Formula  Symmetry  Theory  Lattice energy by CCSD(T) [kJ/mol]
nitrosyl fluoride  P2_1/m, monoclinic  CCSD(T) on pairs of molecules (with Hartree-Fock, MP2 and D4 for the rest)  25.2